Computed values

the gas-phase dissociative ionization e⁻ + Si(nPr)(OMe)3 → Si(nPr)(OMe)2⁺ + OCH3 + 2 e⁻ by CCSD(T)//ωB97X-D3(BJ) (remark: not checked against measurements) -> 0 K thermochemical limit for the reaction 11.09 eV
the gas-phase dissociative electron attachment e⁻ + PGMEA → CH3CHOC(O)CH3 + CH2OMe⁻ (rearranged), parent molecule: 1-methoxy-2-propyl acetate by CCSD(T)//ωB97X-D3(BJ) (remark: not checked against measurements) -> 0 K thermochemical limit for the reaction 1.82 eV
the gas-phase ion-pair formation e⁻ + Sn(Me-amd)2 → Sn(Me-amd)⁺ + Me-amd⁻ + e⁻, Me-amd: N,N'-dimethylacetamidinato by PBE0-D3(BJ)//ωB97X-D3(BJ) (remark: not checked against measurements) -> 0 K thermochemical limit for the reaction 7.08 eV
the gas-phase dissociative electron attachment e⁻ + PtMe3(NH2) → PtMe2(NH2) + CH3⁻ by CCSD(T)//ωB97X-D3(BJ) (remark: not checked against measurements) -> 0 K thermochemical limit for the reaction 2.03 eV